| Compound | Case | Method | Mean Ge-host bond distance (Ge in the 6th atomic layer) [Å] | Mean length of the Ge atom's bonds to the host (in the ninth atomic layer) [Å] |
|---|---|---|---|---|
| biaxially strained (+1.5%) clean Si(001)-(2×1) | neutral Ge atom on Si's site, slab model with a 2.44 nm² lateral cell | r2SCAN+rVV10 | 2.40 | 2.40 |